Computed values

With HSE06 ΔSCF on r2SCAN+rVV10 geometries, we obtain for a surface Zr atom (bonded to 6 O and H; 1.8 Å below the adsorbate-free surface's top heavy atom) beside intact adsorbed SiH2(NHtBu)2 on surface-hydroxylated m-ZrO$_2$($\bar{1}$11) (4.5 OH_br/nm²) (adsorbed at an areal density of 0.75/nm²) (remark: its lab check passed, but had no case like this; its calibration, in a metal, may not carry over; a bond of the surface opens; less sure for a transition metal in a compound) a core-level Zr 3d5/2 binding energy (from the vacuum level of the adsorbate-free surface, calibrated to one measured line) of 186.18 eV.